With r²SCAN+rVV10, we obtain for AsTeF (space group P4/nmm) a cell volume per atom of 24.1 Å³ per atom.
With r²SCAN+rVV10, we obtain for CsMn2SbBr2 (space group P-42m) a mass density of 4.52 g/cc, an E_hull (compound itself excluded from the hull) of 94 meV atom⁻¹, a cohesive energy of 3.25 eV per atom and a N(EF) of 0.02 per eV per atom.
Calculations on a (0001)-oriented GeSb2S4 surface (space group R-3m) with r²SCAN+rVV10 yield a surface energy of 0.15 J m-2.
Calculations on Ni2InAlO5 (space group C2) with r²SCAN+U yield a magnetic moment per atom of 0.00 μB/atom.
With DFT-r2SCAN, we obtain for Ba4Zn3Fe2Si3O16 (space group P1) a cell volume per atom of 14.8 Å³ per atom.
Calculations on Al5N4 (space group P63mc) with DFT-r2SCAN yield a calculated electronic band gap of 0.00 eV.
With DFT-r2SCAN, we obtain for Cr3IrS6 (space group R-3) a formation enthalpy of -0.87 eV per atom.
With DFT-r2SCAN, we obtain for the (10-10) surface of W2Be2C3 (space group P63/mmc) a workfunction of 3.88 eV.